DFT results

amorphous indium gallium oxide with an atomic In:Ga ratio of 2:1, Ga atom (bonded to 4 O; to 5 O without the defect; 2.47 Å from the defect) at interstitial H (charge -1; as H on metal; nearest metals In at 1.8 Å, Ga at 2.5 Å, Ga at 2.8 Å, Ga at 2.9 Å and Ga at 3.0 Å)
functional: HSE06 on r2SCAN geometries
remark: such values missed their lab check; a learned potential made the glass; usually not the lowest form at this charge; includes a lasting rearrangement of the glass
⁷¹Ga NMR quadrupolar coupling parameter C_Q: -17.1 MHz

α-cristobalite SiO2(101) with 4.9 F per nm², C atom (bonded to 2 H, N and C; C-N 1.49 Å, C-C 1.52 Å) of intact adsorbed Hf(NEtMe)4, coverage 0.61 per nm²
functional: HSE06 ΔSCF on r2SCAN+rVV10 geometries
remark: its lab check passed, but had no case like this
C 1s binding energy (referenced to the vacuum level of the adsorbate-free surface, calibrated to one measured line): 291.95 eV

Pd segregated to the coincidence interface between Cu(111) and N-terminated wurtzite AlN(000-1), one solute per 0.72 nm² of interface, lattice-matched at 13:9 surface cells with a 13.9° twist, mismatch strain of -2.2% and -2.2% taken up by AlN
functional: DFT-r2SCAN
remark: this method missed its lab check; an idealized interface, with no sites tried inside the AlN; the cell's two interfaces act on each other across the thin layer; the fracture surfaces are metastable; the conductor would break within itself first
ΔW_sep per solute atom (Rice-Wang), solute on the Cu fracture surface, negative for embrittlement: -0.30 eV
change in work of separation per unit area (solute on the Cu fracture surface): -0.07 J m⁻²

the gas-phase dissociative ionization e⁻ + MnCp(CO)(PH3) → MnCp(CO) + PH3⁺ + 2 e⁻
functional: PBE0-D3(BJ)//ωB97X-D3(BJ)
remark: not checked against measurements; a ground state's spin is unsure
thermochemical threshold at 0 K: 10.32 eV